We ran PBE+D3(BJ) on a sheet of HfSTe (P3m1) (1 layer) and found that its electronic DOS in a window of about ±0.2 eV centered on the Fermi energy is 0.221 states/eV per atom.

When RhPtAl2 (P4/mmm, No. 123) is calculated with GGA-PBEsol, the electronic DOS in a window of about ±0.2 eV centered on the Fermi energy is 0.411 states/eV per atom and the average Fermi velocity is 6.018 10⁵ m/s.

When a freestanding sheet of titanium disulphide (TiS2) (P-3m1, No. 164) (5 layers thick) is calculated with r²SCAN, the electronic DOS in a window of about ±0.2 eV centered on the Fermi energy is 0.084 states/eV per atom.

When TaNbN2(11-20) surface (P-6m2, No. 187) (5.9 Å thick) is calculated with LDA, the electronic DOS in a window of about ±0.2 eV centered on the Fermi energy is 0.535 states/eV per atom.